First-principles data

Mo3CuAl2 (P2/m, monoclinic) | DFT-r2SCAN | volume 14.6 Å³ per atom
ZnInGaHfN4 (Pm, monoclinic) | DFT-PBEsol | lowest ω_opt(Γ) (< 0 if imaginary) 90.37 cm-1
Cd7S2Te5 (R3m) | PBE0+SOC | calculated bandgap 1.28 eV
10H-SiC (P3m1), at 4 GPa | DFT-PBEsol | lowest ω_opt(Γ) (< 0 if imaginary) 89.78 cm-1 | average high-frequency dielectric constant 7.144 | direction-averaged n(0) 2.673 | double refraction (ne − no) 0.052 [experiment: SiC (3C, F-43m) at ambient pressure: electronic permittivity 6.5; SiC (phase not stated) at ambient pressure: refractive index 2.67 (infrared), size of the birefringence 0.043 (single crystal, at 589 nm)]
Ti3HfCN3 (I4mm) | PBEsol+DMFT | calculated bandgap 0.00 eV
In2BiSbS4 (P2/m, monoclinic) | HISS (remark: doubtful: the gap is so narrow that the bands may be inverted) | electron effective mass 0.11 m₀
TaNbBi2O10 (Amm2, orthorhombic) | DFT-HSE06 | Debye temperature from elastic wave velocities 241.2 K
Y2CN2O2 (P-3m1, trigonal) | TM | formation enthalpy -2.26 eV per atom
NbCoNiAl (F-43m, cubic), under uniaxial strain of +1% in the [111] direction | DFT-PBEsol | lowest ω_opt(Γ) (< 0 if imaginary) 87.52 cm-1
TiPdSn (P63/mmc, hexagonal) | DFT-PBEsol | density of states N(E) averaged over approximately EF ± 0.2 eV 0.872 states/eV per atom | direction-averaged ωp 4.275 eV | free-carrier plasma energy in the ab plane 2.812 eV | bare c-axis plasma frequency ωp,c 6.245 eV | directionally averaged resistivity–mean free path product 10.15 10⁻¹⁶ Ω m² | in-plane ρλ product 21.93 10⁻¹⁶ Ω m²
PtTe (R-3m, rhombohedral) | optB88-vdW | lowest ω_opt(Γ) (< 0 if imaginary) 84.80 cm-1
CdHg2MgTe4 (I-4, tetragonal) | DFT-PBEsol | Debye temperature from elastic wave velocities 149.0 K
In5PAs2Sb2 (R3m, rhombohedral) | DFT-r2SCAN | density of states N(E) averaged over approximately EF ± 0.2 eV 0.032 states/eV per atom
YPd (Cmcm, orthorhombic), under uniaxial strain of +2.4% in the [010] direction | DFT-HSE06 | density of states N(E) averaged over approximately EF ± 0.2 eV 0.573 states/eV per atom | mean magnitude of the group velocity on the Fermi surface 5.391 10⁵ m/s | uniaxial stress (+ tensile, − compressive) 1.686 GPa
Cu2In2Sn (P-3m1), on the lattice of Rh2In2Sn | DFT-HSE06 | calculated bandgap 0.00 eV
BeHgS2 (Cm, monoclinic), ε_biax = +1.5% in the (001) plane | M06-2X | calculated smallest valence-to-conduction band gap at the same k-point 4.588 eV